Br in place of one Mo atom 2.5 Å below the Mo(111) surface | RPBE on rescaled rev-vdW-DF2 geometries (remark: the same calculation in rev-vdW-DF2 missed its lab check on pure metals) | substitution energy of Br for Mo (Br referenced to gas-phase HBr minus ½ H2, Mo to solid Mo) 4.79 eV | energy of segregation from the corresponding site 5.2 Å deep to this site (negative if favorable) 0.29 eV